{"compound": "triclinic PdNiPt2Zr4", "space_group": "P1", "system": "P1 configuration, 56% heteroatomic pairs", "method": "PET-OMat-S (machine-learned potential)", "energy relative to the Pm order [meV/atom]": -1.726}
{"compound": "orthorhombic GaKOSe", "space_group": "Pmm2", "method": "DFT-LDA", "lowest optical phonon at the zone centre (negative if imaginary) [cm⁻¹]": 58.92}
{"compound": "monoclinic V2LuO6", "space_group": "C2/m", "method": "BEEF-vdW", "density of states within about 0.2 eV of the Fermi level [states/eV per atom]": 0.495, "spin polarisation near the Fermi level [%]": 100, "largest spin moment on one atom [μB]": 0.517}
{"compound": "RhLiZnGa", "space_group": "Pm", "system": "+0.75% uniaxial strain along [001]", "method": "MACE-MPA-0 (machine-learned potential)", "energy relative to the unstrained cell [meV/atom]": 0.306, "uniaxial stress, positive in tension [GPa]": 0.918}